## rutile SnO2 [P42/mnm], Al on Sn's site next to Al on Sn's site, charge 0, spin 1, about C1 symmetry, nucleus: O with 1 Al at 2.11 Å and 2 Sn at 2.23 to 2.26 Å, 2.78 Å from the atom with the most spin
r2SCAN on HSE06 geometries results
remark: in a test radical the isotropic part was over 25% off the all-electron value
¹⁷O A$_{iso}$: -45.6 MHz
uniaxial hyperfine constant b of the oxygen-17 nucleus (A∥ = a + 2b): -53.9 MHz

## amorphous InGaZnO_x (In/Ga/Zn molar ratio 1/4/1), Zn atom (neighbours O at 1.99, 2.04, 2.04, 2.07 and 2.08 Å; nearest metal Ga at 2.94 Å), undefected host, quenched structure no. 5
HSE06 ΔSCF on r2SCAN geometries results
remark: not checked against measurements; a learned potential made the glass
Zn 2p core-level shift (CLS) from the mean Zn binding energy in the pristine film: -0.62 eV

## a single In adatom on Ge(100)-(2×1), with one H on each dimer atom
HSE06//r2SCAN+rVV10 results
remark: the same calculation in r2SCAN+rVV10 missed its lab check on barriers; may depend on the cell and k-mesh
lowest-barrier direction's hop activation energy: 0.208 eV
hopping diffusion barrier along the second easiest direction: 0.215 eV

## α-cristobalite SiO$_{2}$(101) surface with 4.9 single silanol groups/nm², reaction O-H* + SiH2(NMe2)2 → O-SiH2(NMe2)* + HNMe2 (first ligand exchange), simulation box cross-sectional area: 1.63 nm2
rev-vdW-DF2//r2SCAN+rVV10 results
remark: r2SCAN+rVV10 missed its lab check on barriers; other bonds change too; the saddle may be that of another motion
barrier height above an intermediate: 0.68 eV
energy of the transition state with respect to the infinitely separated reactants: -0.66 eV
reverse reaction barrier, measured from an intermediate: 1.23 eV
largest energy rise from any state to any later state along the reaction coordinate, including product desorption: 1.08 eV